{"formula": "Ba2F9Ni2Rb", "sg": "R3m", "xc": "r2SCAN+U", "mean Bader charge (Rb) [e]": 0.90, "mean Bader charge (Ba) [e]": 1.74, "mean Bader charge (Ni) [e]": 1.47, "mean Bader charge (F) [e]": -0.81}
{"formula": "Rb2MnU2S6", "sg": "C2/m", "xc": "r2SCAN+rVV10", "electrons per atom (filled shells, Rb 4p)": 6.0, "band centre from the Fermi level (filled shells, Rb 4p) [eV]": -11.85, "electrons per atom (filled shells, Mn 3d)": 5.3, "band centre from the Fermi level (filled shells, Mn 3d) [eV]": -3.72, "electrons per atom (filled shells, U 6d)": 2.4, "electrons per atom (filled shells, U 5f)": 2.9}
{"formula": "KNa2Ni2O4", "sg": "P2_1/c", "xc": "r2SCAN+U", "electron density of states mass [m_e]": 19, "effective density of conduction states at 300 K [per cm³]": 2.1e+21, "distance to the next conduction band of its spin [eV]": 0.00, "distance to the conduction bottom of the other spin [eV]": 0.34, "hole mass [m_e]": 5.3, "hole density of states mass [m_e]": 11}
{"formula": "CrO9Se3", "sg": "Cc", "xc": "r2SCAN shifted to the HSE06 gap", "theoretical onset above band gap [eV]": 0.21, "onset of direct absorption at 10 per μm [eV]": 2.68, "direct absorption at 589 nm [per μm]": 3.1, "efficiency of an ideal solar cell 0.5 μm thick by direct absorption [%]": 21.1}
{"formula": "HoMo6S8", "sg": "R-3", "xc": "r²SCAN", "field gradient Vzz (Mo) [×10²¹ V/m²]": 3.73, "field gradient's asymmetry (Mo)": 0.74, "quadrupole coupling size (Mo) [MHz]": 1.99, "highest NQR line (Mo) [MHz]": 0.548}
{"formula": "SrAlB3O7", "sg": "Cmme", "xc": "r²SCAN", "electron mass (along c) [m_e]": 0.54, "electron mass (along a) [m_e]": 0.82, "electron mass (along b) [m_e]": 1.3}
{"formula": "Ca3Hf3MoN8", "sg": "R-3m", "xc": "r²SCAN", "mean Bader charge (Ca) [e]": 1.46, "mean Bader charge (Hf) [e]": 2.39, "mean Bader charge (Mo) [e]": 2.32, "mean Bader charge (N) [e]": -1.73}
{"formula": "HgMg6Pb2", "sg": "P-62m", "xc": "r²SCAN", "permittivity at 633 nm (ε1)": -9.5, "permittivity at 633 nm (ε2)": 51}
{"formula": "Cu2ScZn", "sg": "Fm-3m", "xc": "r²SCAN", "unscreened plasma energy of free electrons [eV]": 5.66, "lowest plasmon [eV]": 13.49, "plasmonic quality −ε1/ε2 at 633 nm": 1.2, "sunlight absorbed by an opaque piece [%]": 34, "daylight through a 10 nm film [%]": 55, "mean interband ε2 from 800 to 2500 nm": 31}
{"formula": "CuGePS", "sg": "R3m", "xc": "HSE06 + SOC", "mean electron effective mass [electron masses]": 0.27}
{"formula": "AgS3SrY", "sg": "P2_1/m", "xc": "r²SCAN", "field gradient Vzz (Ag) [×10²¹ V/m²]": 4.87, "field gradient's asymmetry (Ag)": 0.10, "field gradient Vzz (Sr) [×10²¹ V/m²]": 1.61, "field gradient's asymmetry (Sr)": 0.36, "quadrupole coupling size (Sr) [MHz]": 11.9, "highest NQR line (Sr) [MHz]": 1.96}
{"formula": "RbCuScBr6", "sg": "P1", "xc": "r2SCAN+U+rVV10", "net magnetic moment [μB per atom]": 0.00}